DFT results

InGaZnO4 (P2/m), S on O's site, Ga and Zn ordered in rows, charge +1, spin 1/2, on the O site with 2 Ga and 2 Zn at a mean 2.03 Å, about Cs symmetry, nucleus: S with 2 Ga at 2.25 Å and 2 Zn at 2.27 to 2.46 Å, part of the defect and with the most spin by DD-PBE0 on HSE06 geometries (remark: this charge is never the stable one) => ³³S quadrupolar coupling constant C_Q -27.4 MHz, spin density integrated over the atom's Voronoi cell 0.570 electrons
clean Mo(110) surface, reaction benzotriazole → C6H4N3* + H* (by C-H scission), lateral cell area: 1.12 nm² by RPBE//r²SCAN+rVV10 (remark: not checked against measurements) => reaction energy from the separated reactants to the adsorbed products -1.46 eV
H-containing amorphous SiOCN (11 at.% H, simulated as Si40O40N18C10H14), one He atom, in the ring of 11 Si, 2 C, 2 N and 7 O atoms forming one cell's bottleneck, centered 2.25 Å from the closest atom of the undeformed glass, with a closest contact of 2.28 Å between He and H by r²SCAN+rVV10 (remark: the glass is a bond-switching model) => diffusion jump length λ 6.5 angstrom, max net atomic shift over the hop (glass atoms only) 0.0 angstrom, diffusion barrier of that individual hop from its less stable site, with coarser settings 0.05 eV, diffusion barrier of that individual hop from its more stable site, with coarser settings 0.06 eV
amorphous In-Ga-Zn oxide (In:Ga:Zn = 2:1:3), O atom (bonded to 3 In and 1 Zn; 3.34 Å from the defect) at interstitial H (charge -1; as a hydroxyl; nearest metals In at 2.5 Å, Zn at 2.7 Å, In at 2.8 Å, In at 2.8 Å and In at 3.1 Å) by r²SCAN (remark: not checked against measurements; a learned potential made the glass; it may ionize in a larger cell; metals trap two of the electrons, and in HSE06 such forms are almost never as stable as charge +1; includes a lasting rearrangement of the glass; without the cell's charged background, about 0.2 eV higher per unit of positive charge; with the core hole its sign may differ) => O 1s XPS binding energy shift (initial-state approximation) referenced to the mean of all O sites in the defect-free film -0.17 eV, initial-state ΔBE(O 1s) vs. the same atom without the defect 0.01 eV
amorphous ternary oxide containing gallium and zinc in a mole ratio of 5 to 1, Ga atom (neighbours O at 1.83, 1.83, 1.89 and 1.92 Å; nearest metal Zn at 2.85 Å; 4.58 Å from the defect) at an O vacancy holding one H (charge 0; as H on metal; the missing O was bonded to 3 Ga; nearest metals Ga at 1.3 Å, Ga at 1.7 Å, Ga at 2.8 Å, Ga at 3.3 Å and Ga at 3.5 Å) by r²SCAN (remark: a learned potential made the glass; this form is never the stable one in HSE06) => local s spin magnetization inside the PAW sphere 0.004 electrons, p contribution to the atom's net spin in its projector augmented-wave (PAW) sphere 0.005 electrons, local d spin magnetization in the PAW sphere 0.001 electrons
gas-phase dissociative ionization e⁻ + Fe(CO)3(CNMe) → Fe(CO)3 + CNMe⁺ + 2 e⁻, CNMe: methyl isocyanide by r²SCAN-D4//ωB97X-D3(BJ) (remark: not checked against measurements; a ground state's spin is unsure) => thermochemical threshold E_th(0 K) 12.90 eV
dissociative electron ionisation of an isolated GeF molecule (products: Ge, F⁺, 2 e⁻) by PBE0-D3(BJ)//ωB97X-D3(BJ) (remark: not checked against measurements; an atom's spin-orbit lowering may be too small) => thermochemical threshold E_th(0 K) 22.61 eV
the reaction Rh(cyclo[CCHCHCHCH])(C2H4)2* → Rh(C2H4)2* + cyclo[CCHCHCHCH]* on Rh(111) by r²SCAN+rVV10//rev-vdW-DF2 (remark: the same calculation in rev-vdW-DF2 missed its lab check; the saddle has no imaginary mode on a rigid slab; the slab's lower magnetic state isn't used) => activation barrier relative to the adsorbed reactant 0.61 eV
rock-salt AlN doped with 8.33 at.% La (cation basis), fully relaxed Al44La4N48 supercell, one special quasi-random structure by GGA-PBEsol (remark: the same calculation in r2SCAN+rVV10 missed its lab check) => ΔE relative to wurtzite 380.5 meV per formula unit
dmap adsorbed on Ni-terminated δ-Ni2Si(100) (axes b < a < c), dmap: 1-dimethylamino-2-propoxide by optB88-vdW//rev-vdW-DF2 (remark: the same calculation in rev-vdW-DF2 missed its lab check) => formation energy ΔE_f with respect to gaseous CH4, H2O, NH3 and H2 2.46 eV
gas-phase dissociative ionization e⁻ + MoO2(NMe2)2 → MoO2(NMe2)⁺ + NMe2 + 2 e⁻ by B2GP-PLYP-D3(BJ)//ωB97X-D3(BJ) (remark: not checked against measurements) => thermochemical threshold E_th(0 K) 11.21 eV
substitution step from [VO2(OH)2]⁻ to [VO2(C2H4NO2)(OH)]⁻ in water (C2H5NO2 consumed, H2O released), ligand, in any protonation state: glycinate by r²SCAN-D4/SMD//B3LYP-D4 with 12 explicit outer waters (remark: not checked against measurements, and ωB97M-V/SMD's mean absolute error on binding constants is 1.8 log units) => base-10 logarithm of the equilibrium constant at 25 °C -3.7
hexagonal lanthanum oxide (P-3m1), substitutional Zn on the La site, μ_tot(q = -2) = 1 μB, μ_tot(q = -3) = 0 μB by r²SCAN (remark: one charge is never the lowest (negative U); the carrier changes its orbital on the way; such barriers missed their lab check, and real ones can be far lower) => activation barrier for capture of an electron at charge -2, Marcus model 0.09 eV
O2 adsorbed on hydroxylated bixbyite In2O3(111), with 3.4 bridging OH per nm², coverage 0.56 per nm², intact by r²SCAN+rVV10 => surface distortion energy 0.00 eV, deformation energy of the adsorbate 0.00 eV, interaction energy between the distorted adsorbate and distorted surface -0.24 eV, nonlocal dispersion contribution to the adsorption energy -0.13 eV, adsorption ΔZPE 0.02 eV, highest harmonic wavenumber of the adsorbate 1592 cm^-1
atomic H adsorbed on bare anatase TiO2(001), 0.78/nm² coverage by rev-vdW-DF2//r²SCAN+rVV10 (remark: not checked against measurements; a self-trapped state could be lower; the gap nearly closes, so it's sensitive to the cell and method; the real surface's reconstruction is left out) => E_slab+ads − E_slab − E_ads,free -2.90 eV, adsorption energy relative to ½ H2 -0.47 eV
wurtzite Zn0.67Mg0.33O:Sn with 4.17% cation-site substitution and 4.17% of cation sites vacant for charge compensation, fully relaxed, single Zn28Mg16Sn2O48 SQS, single domain by r²SCAN (remark: not checked against measurements; functionals disagree widely) => piezoelectric coefficient e33 2.12 C/m²